Computed values

Compound & Symmetry & System & Theory & Result \\
\hline
SrIr3Ga2 & P6/mmm & - & PBEsol & resistivity times mean free path, ρλ (along c) 6.872 10⁻¹⁶ Ω m²; Poisson's ratio (Hill average) 0.295; longitudinal speed of sound in a polycrystal 4.638 km/s; transverse speed of sound in a polycrystal 2.501 km/s; elastic Debye temperature 320.5 K \\
MgCd & P4/mmm & on the lattice of PdCd & AM05 & resistivity times mean free path, ρλ (along c) 7.605 10⁻¹⁶ Ω m² \\
tetragonal TiPtAu & P4/nmm, No. 129 & - & PBEsol & resistivity times mean free path, ρλ (along c) 24.01 10⁻¹⁶ Ω m² \\
YCo2Si2 & I4/mmm & - & r2SCAN & resistivity times mean free path, ρλ (along c) 10.91 10⁻¹⁶ Ω m² \\
trigonal Lu3TeS2 & P-3m1, No. 164 & lattice fixed to that of La3TeS2 & PBEsol & resistivity times mean free path, ρλ (along c) 21.60 10⁻¹⁶ Ω m² \\
Y3AsS2 & P-3m1 & on the lattice of Sc3AsS2 & PBEsol & resistivity times mean free path, ρλ (along c) 17.48 10⁻¹⁶ Ω m² \\
trigonal Y3SbTe2 & P-3m1, No. 164 & - & r2SCAN & resistivity times mean free path, ρλ (along c) 16.68 10⁻¹⁶ Ω m² \\
tetragonal ZrVSn & P4/nmm, No. 129 & lattice fixed to that of ZrTiSn & r2SCAN & resistivity times mean free path, ρλ (along c) 39.85 10⁻¹⁶ Ω m² \\